Computed values

Compound  Space group  System  Functional  Remark  Hole effective mass m_h* harmonically averaged over directions [m_e]
orthorhombic Al₅As₄Sb  No. 44  -  LDA  -  0.332
C22H12Te4  P-1  -  SG4  doubtful  2.375
CsRbNaYCl6  F-43m  -1.6% biaxial strain in the (001) plane  PBEsol  doubtful  1.624
cubic strontium metasilicate (SrSiO₃)  No. 221  under biaxial strain of -1.5% in the (001) plane, other dimensions fixed  TASK  doubtful  0.887
rhombohedral KLiNb₂S₆  No. 146  under biaxial strain of +3% in the (101̄0) plane, other dimensions fixed  GLLB-SC  -  0.912
hexagonal molybdenum trioxide (MoO₃)  No. 173  -  mTASK  -  6.737
cubic Rb₂KNF₆  No. 225  -  r²SCAN+rVV10  -  1.960
monoclinic cadmium cyanamide (CdCN₂)  No. 14  fixed HgCN₂ cell  LDA  doubtful  1.769